Simulation summary

[r²SCAN] half-Heusler HfPdSn (space group F-43m, cubic), (100)-oriented surface, Pd-terminated, with HfSn beneath, from the bulk band edges: EA = 3.8 eV